Within r²SCAN, AuAlWO6 [P1] is found to have a density ρ of 7.70 g/cm³, an energy above the convex hull of competing phases of 101 meV atom⁻¹ and a cohesive energy of 5.44 eV per atom.
CdK4AsP [R3m, rhombohedral] was studied in AFQMC on cohesion (with the RPA's size correction), where its cohesive energy from auxiliary-field quantum Monte Carlo equals 2.02 eV per atom and its proportion of the cohesion energy arising from correlation effects equals 53 %.
K10LaSi3O15N [R3, rhombohedral] was studied in r²SCAN, where its density ρ equals 2.85 g/cm³, its energy above the convex hull of competing phases equals 27 meV atom⁻¹ and its cohesive energy equals 4.68 eV per atom.
actinium mononitride (AcN) [Fm-3m, cubic] was studied in r²SCAN, where its formation energy from the elements equals -1.29 eV per atom.